Calculated properties

Compound  Symmetry  Case  Theory  out-of-plane strain normal to (11-20) [%]
Ti6O  P-31m  biaxially strained by +2% in the (11-20) plane  r2SCAN  -1.712
In3BN3P  P3m1  biaxially strained by -2% in the (11-20) plane  r2SCAN  1.666
wurtzite silicon carbide  -  biaxially strained by +0.75% in the (11-20) plane  r2SCAN  -0.203
SnGe  P3m1  biaxially strained by -0.75% in the (11-20) plane  r2SCAN  0.431